First-principles data

formula  space group  method  remark  bulk modulus [GPa]
ordered KMgP0.5As0.5  P4mm  PET-MAD-S 1.6 (machine-learned potential)  -  31
Sr-Ni-Mn compound SrNiMn2  R3m  PET-OMat-S (machine-learned potential)  not the ground state  38